(2×1)-reconstructed Si0.5Ge0.5(100) surface with each dimer atom terminated by one hydrogen atom, etch step (*Ge)2(*SiH)Ge• + Cl2(g) → (*Ge)2(*SiH)GeCl + Cl(g) (the dangling bond taking Cl from Cl2), simulation box with 1.22 nm² in-plane area
functional: HSE06-D3(BJ)//r²SCAN+rVV10 with a ωB97M-V cluster correction
remark: r2SCAN+rVV10 missed its lab check on barriers; no saddle was found; one random arrangement of the alloy; other bonds change too; semilocal DFT tends to lower or remove radicals' barriers; the barrier from the intact adsorbed state is unknown
overall activation energy (maximum energy rise from any state to any later state, desorption included): 1.60 eV

CH3CH2CH2CH3* → CH3CH2CH2CH2* + H* step on the (001) face of Al/Cu-terminated η2-CuAl, indexed with b < c < a
functional: harmonic transition-state theory on r²SCAN+rVV10//rev-vdW-DF2
remark: the same calculation in rev-vdW-DF2 missed its lab check on barriers
log10(k_f/s⁻¹) at 200 °C: -2.0
log10(k_f/s⁻¹) at 300 °C: 0.4
log10(k_f/s⁻¹) at 400 °C: 2.1
log₁₀(k_−1/s⁻¹), reverse step, per site with θ = 1 for each reacting adsorbate, T = 300 °C: 0.7
log10 of the reactive uptake coefficient per gas-surface collision at T = 300 °C: -11.5

hexagonal Ti3SiC2 in P6_3/mmc, O interstitial defect (O_i), kick-out configuration with O on the C site, in equilibrium with 1 bar O2, provided no compound precipitates
functional: PBEsol on rescaled r²SCAN geometries
remark: not checked against measurements; the lowest interstitial has a host atom off its site, which may take a high barrier to reach; beyond the dilute limit, so only a formal value
log10 of the equilibrium concentration of dissolved O in atoms per host atom at 100 °C: 30.9
log10 of the equilibrium concentration of dissolved O in atoms per host atom at 400 °C: 15.1
log10 of the equilibrium concentration of dissolved O in atoms per host atom at 800 °C: 7.8

SiI3OCH3* on NbSi2(10-12) (Si-terminated) with 11.7 O per nm² pre-adsorbed, slab area 1.53 × 10⁻¹⁴ cm² per cell
functional: rev-vdW-DF2
remark: the surface itself rearranges; the layer has a lower arrangement that the search missed; may include a further rebuilding of the surface
net charge of the adsorbed species by Bader analysis: 0.14 e
adsorption-induced work function shift Δφ: -0.38 eV
wavenumber of the stiffest harmonic adsorbate mode: 3040 cm-1